Q: What does r2SCAN+rVV10 give for amorphous Si57H35C8 at 2.213 g/cm³ (remark: a learned potential made the glass; the alloy has partly unmixed)?
A: The phonon heat capacity C$_{v}$(100 K) in the harmonic approximation is 0.342 J/g·K, the phonon heat capacity C$_{v}$(150 K) in the harmonic approximation is 0.523 J/g·K, the phonon heat capacity C$_{v}$(200 K) in the harmonic approximation is 0.668 J/g·K, the phonon heat capacity C$_{v}$(250 K) in the harmonic approximation is 0.777 J/g·K, the phonon heat capacity C$_{v}$(300 K) in the harmonic approximation is 0.862 J/g·K and the phonon heat capacity C$_{v}$(400 K) in the harmonic approximation is 0.980 J/g·K.

Task: estimate the r2SCAN result for a-Fe$_{57}$B$_{25}$P$_{18}$ (at.%) (remark: a learned potential made the glass).
Answer: phonon heat capacity C$_{v}$(100 K) in the harmonic approximation 0.239 J/g·K, phonon heat capacity C$_{v}$(150 K) in the harmonic approximation 0.352 J/g·K, phonon heat capacity C$_{v}$(200 K) in the harmonic approximation 0.427 J/g·K, phonon heat capacity C$_{v}$(250 K) in the harmonic approximation 0.477 J/g·K, phonon heat capacity C$_{v}$(300 K) in the harmonic approximation 0.511 J/g·K and phonon heat capacity C$_{v}$(400 K) in the harmonic approximation 0.552 J/g·K